r2SCAN with HSE06 band edges + a hydrogenic model with r2SCAN's band mass run on bixbyite In2O3 (Ia-3), interstitial Au (remark: a lower state may be missing; spin-orbit coupling matters here, and is left out; less sure for a partly filled d or f shell; the host's gap may be too narrow) finished: E(+/0) - E_VBM = 2.58 eV, donor ionization energy (+/0) = 0.03 eV